Simulation summary

* as-grown Si:Ga (Ga concentration 10^19.55 cm⁻³, growth at 900 °C): VASP (PBEsol) log10 of the p-type carrier density in 1/cm³ 19.55, log10 of the number of compensating elementary charges per cm³ 12.96, log₁₀ of the solute saturation concentration in cm⁻³ 19.88